First-principles data

Compound, Symmetry, System, Method, Remark, Result
amorphous In-Zn oxide (In:Zn = 1:3), -, "In atom (bonded to 5 O; 3.04 Å from the defect) at interstitial H (charge +1; as a hydroxyl; nearest metals Zn at 2.3 Å, Zn at 2.4 Å, Zn at 2.5 Å, Zn at 2.6 Å and Zn at 2.7 Å)", r2SCAN, "such values missed their lab check, which had only other elements; a learned potential made the glass", quadrupole coupling C_Q of ¹¹⁵In 104 MHz; field-gradient asymmetry η 0.60
"hydroxylated α-Al2O3(0001), with 15.3 bridging OH per nm²", -, "reaction (O)2Al(OiPr)* + H2O → (O)2Al(OH)* + iPrOH (co-reactant's ligand exchange; following O-H* + AlMe2(OiPr) → O-AlMe(OiPr)* + CH4 and then O-H* + O-AlMe(OiPr)* → (O)2Al(OiPr)* + CH4; the grafted Al is bonded to one Al, two O and one OH of the surface), 1.37 nm² cell", RPBE//r2SCAN+rVV10, not checked against measurements, "adsorption energy before reaction (negative if bound) -0.23 eV; reaction energy (from the separated reactants to the separated products) -0.19 eV; reaction energy (from the separated reactants to the adsorbed products, before desorption) 0.01 eV; desorption energy of the gaseous product -0.21 eV"
"In-Ga-Zn oxide (amorphous, 2:3:1 metal atomic ratio)", -, "Zn atom (neighbours O at 1.99, 2.04, 2.08, 2.10 and 2.11 Å; H at 1.85 Å; nearest metal Ga at 2.98 Å; 1.85 Å from the defect) at interstitial H (charge 0; as H on metal; nearest metals Zn at 1.9 Å, Zn at 1.9 Å, In at 2.8 Å, In at 3.0 Å and Ga at 3.2 Å)", LAK on r2SCAN geometries, a learned potential made the glass; this form is never the stable one in HSE06, net s spin on the atom (in its PAW sphere) -0.010 electrons; net p spin on the atom (in its PAW sphere) -0.005 electrons; net d spin on the atom (in its PAW sphere) 0.083 electrons
amorphous indium-gallium oxide (1:1 In:Ga), -, "Ga atom (bonded to 4 O; 2.80 Å from the defect) at interstitial H (charge +1; as a hydroxyl; nearest metals In at 2.6 Å, Ga at 2.8 Å, In at 2.8 Å, Ga at 3.0 Å and Ga at 3.0 Å)", HSE06 on r2SCAN geometries, such values missed their lab check; a learned potential made the glass, quadrupole coupling C_Q of ⁷¹Ga 22.9 MHz
"beryllium and hafnium co-doped AlN, hexagonal BN-like polymorph with planarity enforced, 4.17% and 4.17% of cation sites respectively", -, "fully relaxed, single Al44Be2Hf2N48 SQS", r2SCAN, not checked against measurements, lattice constant a 3.298 Å; lattice constant c 4.185 Å
ordered In0.75Al0.25As, P-43m, "Ni in an interstitial position, ordered alloy, chemical potentials referenced to the elemental phases", HSE06, a lower state may be missing; a hybrid suits this metal reservoir poorly; not checked against measurements, formation energy with Fermi level in mid gap 0.74 eV; most stable charge with Fermi level in mid gap 1 e; formation energy with Fermi level at valence band top (charge +1) 0.22 eV; formation energy with Fermi level at valence band top (charge 0) 1.19 eV
α-cristobalite SiO2(101) (4.9 single silanols/nm²), -, "ordered monolayer of the aminosilane C14H16F17NSi (O-H* + R-SiMe2(NMe2) → O-SiMe2R* + HNMe2, R = 1H,1H,2H,2H-perfluorodecyl), 2.45 molecules/nm², 2 per cell", BEEF-vdW on rev-vdW-DF2 geometries, this kind of calculation missed its lab check; such changes were mostly too negative, "change in work function on coating (the step in the vacuum level, with no band bending) -0.07 eV"
gaseous WF6, -, name: tungsten hexafluoride, PBE0-D3(BJ)//ωB97X-D3(BJ), not checked against measurements, vertical ionization energy 15.04 eV; adiabatic ionization energy 13.70 eV; vertical electron affinity 2.49 eV; adiabatic electron affinity 2.97 eV; anion vertical detachment energy 3.56 eV
gas-phase silylation Cu(iPr-amd) + SiH4 → Cu(SiH3) + HiPr-amd, -, "HiPr-amd: N,N'-diisopropylacetamidine, iPr-amd: N,N'-diisopropylacetamidinate", PBE0-D3(BJ)//ωB97X-D3(BJ), not checked against measurements, reaction enthalpy at 298 K -17.6 kJ/mol
polar Pca2₁ phase of HfO2 with 6.25 cat.% La and 6.25 cat.% Nb, -, "fully relaxed, single Hf28La2Nb2O64 SQS", r2SCAN+rVV10, not checked against measurements, mean optical permittivity 4.84
N on O's site in amorphous InGaZnO4 of low density (5.53 g/cm³), -, "at an O site originally bonded to Ga at 1.90 Å, Zn at 2.02 Å, In at 2.11 Å, Zn at 2.12 Å", HSE06 (relaxed in HSE06), "a learned potential made the glass; not checked against measurements, and a related check on crystals missed; one site in one model", "reaction energy of filling the O vacancy (negative if favourable) (from ½N2, charge 0 when empty and -1 when filled, Fermi level at the conduction band minimum) 0.27 eV; reaction energy of filling the O vacancy (negative if favourable) (from ½N2, charge +2 when empty and -1 when filled, Fermi level at the conduction band minimum) 0.29 eV"
bare Ru(0001), -, "full inhibitor layer of pyridine (bound by pyridine → pyridine*), 1.57 nm² cell, 2.5 molecules per nm²", optB88-vdW//r2SCAN+rVV10, r2SCAN+rVV10 missed its lab check on layers' densities and losses, mean reaction energy per molecule -1.97 eV; reaction energy of putting back the most weakly held molecule -1.80 eV
amorphous HfO2 with 6.7 OH/nm², -, "HfCl4 adsorbed on a full inhibitor layer of ethanol (bound by EtOH + OH* → C2H5O* + H2O; 5.9 per nm²), less one molecule per cell,, 1.19 nm² supercell", transition-state theory on HSE06-D3(BJ)//r2SCAN+rVV10, not checked against measurements; it binds more strongly between the inhibitors; one patch of a glass that a learned potential made; rates may be too high at low temperature; with estimated vibrations, Arrhenius activation energy of molecular desorption (250 °C) 0.70 eV; log10 of the rate constant of molecular desorption in s⁻¹ (150 °C) 8.1; log10 of the rate constant of molecular desorption in s⁻¹ (250 °C) 9.7; log10 of the rate constant of molecular desorption in s⁻¹ (350 °C) 10.8
"In-Ga-Zn oxide (amorphous, 2:1:3 metal atomic ratio)", -, "O atom (bonded to 3 Zn; 3.28 Å from the defect) at an O vacancy holding two H (charge 0; as two H on metals; the missing O was bonded to 1 In, 1 Ga and 2 Zn; nearest metals Ga at 1.9 Å, Zn at 2.1 Å, Zn at 2.1 Å, In at 2.4 Å and Zn at 3.3 Å)", r2SCAN, not checked against measurements; a learned potential made the glass; with the core hole its sign may differ, initial-state O 1s binding-energy shift (relative to its element's mean in the defect-free film) -0.16 eV; initial-state O 1s binding-energy shift (relative to the same atom without the defect) -0.01 eV
gas-phase dissociation Si(iPr)F2 → SiF2 + iPr, -, -, PBE0-D3(BJ)//ωB97X-D3(BJ), not checked against measurements, bond dissociation energy at 0 K 1.58 eV
Ge in place of one Al atom 2.1 Å below the Al/Ni-terminated NiAl(110) surface, -, -, RPBE on rescaled rev-vdW-DF2 geometries, the same calculation in rev-vdW-DF2 missed its lab check on pure metals, "substitution energy (Ge taken from solid Ge, Al returned to solid Al) 0.97 eV; segregation energy (from the like site 4.2 Å deep, negative if this site is favored) -0.12 eV"
perovskite SrTiO3 with 1 Zr for Ti in 4 formula units, -, "(001) film clamped to the lattice of SrVO3, space group P4", r2SCAN+rVV10, not checked against measurements; for one orientation of the dopants, strain energy relative to the stress-free cell 97.2 meV per formula unit; mean in-plane stress (positive if tensile) -9.4 GPa; imposed biaxial strain (positive if tensile) -3.41 %
amorphous indium-gallium oxide (3:1 In:Ga), -, "14 O atoms (those within 4 Å of the defect) at an O vacancy (charge +2; the missing O was bonded to 1 In and 2 Ga; nearest metals Ga at 2.1 Å, In at 2.3 Å, Ga at 2.8 Å, In at 3.4 Å and Ga at 3.4 Å)", r2SCAN, "not checked against measurements; a learned potential made the glass; includes a lasting rearrangement of the glass; without the cell's charged background, about 0.2 eV higher per unit of positive charge", mean initial-state O 1s binding-energy shift (relative to the same atoms without the defect) 0.32 eV
CH3C* + O* -> CH2C* + OH* on Co (0001), -, -, rev-vdW-DF2, this method missed its lab check, activation barrier from the separately adsorbed reactants 1.34 eV
one Bi atom on free-standing monolayer h-BN with a single B vacancy whose 3 rim atoms are replaced by O, -, "where it lands, in a periodic sheet of 71 atoms", r2SCAN+rVV10, -, highest filled level relative to the vacuum (on the atom's side) -5.14 eV; lowest empty level relative to the vacuum (on the atom's side) -2.69 eV
amorphous indium-zinc oxide (1:1 In:Zn), -, "In atom (bonded to 6 O at 2.15 to 2.23 Å), non-defective cell, melt-quench realization 3", LAK on r2SCAN geometries, "such values missed their lab check, which had only other elements; a learned potential made the glass", quadrupole coupling C_Q of ¹¹⁵In -107 MHz
amorphous In-Ga-Zn oxide (In:Ga:Zn = 4:2:3), -, "Ga atom (bonded to 4 O at 1.84 to 1.89 Å), defect-free, quenched sample 1", r2SCAN, such values missed their lab check; a learned potential made the glass, quadrupole coupling C_Q of ⁷¹Ga -17.9 MHz; field-gradient asymmetry η 0.74
"B-substituted tetragonal MoSi2(110) (one Mo site, 4.6 Å below the Mo/Si-terminated surface)", -, B moves off-site on relaxation, BEEF-vdW on rescaled rev-vdW-DF2 geometries, "the same calculation in rev-vdW-DF2 missed its lab check on pure metals; metastable, as the impurity lies lower away from the site", "substitution energy (B taken from gaseous BH3 minus 3/2 H2, Mo returned to solid Mo) 4.52 eV"
the gas-phase dissociative electron attachment e⁻ + ZnHF → ZnH + F⁻, -, -, B2GP-PLYP-D3(BJ)//ωB97X-D3(BJ), not checked against measurements, thermochemical threshold energy at 0 K 2.11 eV
the reaction Si2Cl6* → 2 SiCl3* on Si-terminated CoSi2(111), -, -, optB88-vdW//rev-vdW-DF2, "the same calculation in rev-vdW-DF2 missed its lab check; only an estimate, as no saddle converged", activation barrier from the adsorbed reactant 1.61 eV; energy of the transition state relative to the gas-phase reactant 0.96 eV
niobium silicide Nb3Si2, P4/mbm, r2SCAN-relaxed structure, PBEsol, -, "product ρλ of resistivity and mean free path (constant mean free path, along a) 10.6 ×10⁻¹⁶ Ω m²; product ρλ of resistivity and mean free path (constant mean free path, along c) 18.7 ×10⁻¹⁶ Ω m²; product ρλ of resistivity and mean free path (constant mean free path, from the conductivity's mean over directions) 12.3 ×10⁻¹⁶ Ω m²"
gas-phase reaction SnCl3(iPr-amd) → SnCl3 + iPr-amd, -, "iPr-amd: N,N'-diisopropylacetamidinato", a collision-limit estimate on ωB97M(2)//PBE0-D3(BJ), not checked against measurements, log10 of an upper bound on the high-pressure rate constant in s⁻¹ (200 °C) -17.1; log10 of an upper bound on the high-pressure rate constant in s⁻¹ (300 °C) -10.5; log10 of an upper bound on the high-pressure rate constant in s⁻¹ (400 °C) -5.8
gas-phase reaction Ir(cod)Cp → Ir(cyclo[CH2CH2CHCHCH2CHCHCH])Cp + H, -, "cod: 1,5-cyclooctadiene", r2SCAN-D4//PBE0-D3(BJ), not checked against measurements, reaction enthalpy at 298 K 359.4 kJ/mol
β-Si3N4, P63/m, "B on Si's site next to C on N's site, charge +1, C1 symmetry, local vibrational mode: the 3rd highest of 3, in a phonon gap", RPBE at r2SCAN's lattice, "its lab check passed, but had no case like this", harmonic wavenumber 818 cm-1
"In-Ga-Zn oxide (amorphous, 5:1:6 metal atomic ratio)", -, "In atom (neighbours O at 2.15, 2.15, 2.17, 2.20, 2.20 and 2.31 Å; nearest metal In at 3.13 Å; 5.35 Å from the defect) at an O vacancy (charge +1; the missing O was bonded to 1 In and 2 Zn; nearest metals Zn at 1.9 Å, Zn at 1.9 Å, In at 2.3 Å, Zn at 2.8 Å and Zn at 3.1 Å)", HSE06 on r2SCAN geometries, a learned potential made the glass; it may ionize in a larger cell; this form is never the stable one in HSE06, net s spin on the atom (in its PAW sphere) 0.004 electrons; net p spin on the atom (in its PAW sphere) 0.002 electrons; net d spin on the atom (in its PAW sphere) 0.001 electrons
"SiH3CH3 on Si-terminated MnP-type RhSi(011), axes b < a < c", -, -, rev-vdW-DF2, -, zero-point energy change on adsorption 0.01 eV; net Bader charge on the adsorbate 0.06 e; work function change on adsorption (one adsorbate per 1.58 nm²) -0.17 eV; highest harmonic wavenumber of the adsorbate 3019 cm-1
isolated O adatom on an unsupported SnO monolayer, -, -, rev-vdW-DF2, such values missed their lab check, transition level above valence band (+2/0) 0.02 eV; transition level below conduction band (+2/0) 3.03 eV; transition level relative to the vacuum level (+2/0) -5.57 eV; transition level above valence band (0/-2) 2.07 eV; transition level below conduction band (0/-2) 0.98 eV; transition level relative to the vacuum level (0/-2) -3.51 eV